Calculated properties

At the r2SCAN+rVV10 level, orthorhombic LaTiAs2 (lanthanum titanium arsenide) in Pbcm shows a density of 5.94 g/cm3, a ΔE vs. competing phases of 73 meV per atom, a cohesive energy of 5.20 eV/atom and a N(E_F) of 0.45 per eV per atom.
At the DFT (PBEsol) level, the (100) face of tetragonal V2Fe4BeSi (vanadium iron beryllium silicide) in P4/mmm (spin-unpolarized) shows a γ_surf of 3.31 J/m^2.
At the r2SCAN+rVV10 level, triclinic CuTiO2(SeO3) in P-1 (remark: the magnetic order is undecided) shows a magnetic moment of 0.00 μB/atom.
According to r2SCAN+U+rVV10, trigonal CuFeGaRhO5 in P3m1 has a formation energy of -1.42 eV/atom.
According to DFT (r2SCAN), monoclinic MnRuCu3As (manganese ruthenium copper arsenide) in P21/m has a magnetic moment of 0.00 μB/atom.
At the DFT (r2SCAN) level, triclinic La2SiO4 in P-1 shows a density of 5.37 g/cm3, a ΔE vs. competing phases of 59 meV per atom and a cohesive energy of 6.75 eV/atom.
According to DFT (r2SCAN), triclinic TbMnMo5S8 (terbium manganese molybdenum sulfide) in P1 has a density of 5.72 g/cm3.
According to DFT (r2SCAN), tetragonal BeAl2SiP4 in I-4 has a bulk modulus K of 94 GPa.